Computed values

DFT-HSE06 predicts that a substitutionally disordered alloy of Sb0.2As1.8Te3 (R-3m) has a conduction band edge near k = (0.13, 0.13, 0) relative to the VBM of 0.76 eV, an Eg to the CB edge at Γ of 0.78 eV, a gap from the valence-band maximum to the conduction-band edge at zone-boundary k = (0.5, 0, 0.5) of 0.83 eV, a gap from the valence-band maximum to the conduction-band edge at zone-boundary k = (0, 0.5, 1) of 0.88 eV and a conduction band edge near k = (0.07, 0.07, 0) relative to the VBM of 0.91 eV.